When an O atom (of a hydroxyl; neighbours Zn at 1.96 Å (which has 5 O), Zn at 2.10 Å (4 O), In at 2.25 Å (5 O); H at 0.978 Å; 0.98 Å from the defect) at interstitial H (charge -1; as a hydroxyl; nearest metals Zn at 2.4 Å, In at 2.6 Å, In at 2.6 Å, Zn at 2.8 Å and In at 3.2 Å) in InGaZnO4 in the amorphous state is calculated with DFT (r2SCAN) (remark: such values missed their lab check; a learned potential made the glass; it may ionize in a larger cell; metals trap two of the electrons, and in HSE06 such forms are almost never as stable as charge +1; includes a lasting rearrangement of the glass), the C_Q(¹⁷O) is -5.43 MHz and the asymmetry parameter η of the electric field gradient tensor is 0.34.